First-principles data

Compound & Symmetry & Functional & Mean atoms-in-molecules (AIM) charge on Ti [e] & Mean atoms-in-molecules (AIM) charge on Mo [e] \\
\hline
Mo₂Ti & No. 139 & r2SCAN meta-GGA & 1.13 & -0.56 \\